TiSnO4 in Cmmm was studied in rigid-ion Morse (force field), where its lowest optical phonon at the zone centre (negative if imaginary) equals 196.3 cm⁻¹. Within PBE+D3(BJ), Al3B5N8 in Pm (at 2 GPa) is found to have an electron effective mass of 1.20 m_e. Within MACE-MPA-0+D3(BJ) (machine-learned potential), ordered W0.75Mo0.25Te0.25Se1.75 in Pm (-3% biaxial strain in the (001) plane) is found to have a volume of 20.4 Å³/atom. Within DFT (LDA), KLaTi2O6 in Pmm2 (remark: doubtful: it includes the strain energy of another functional's geometry) is found to have a formation energy of -3.43 eV/atom.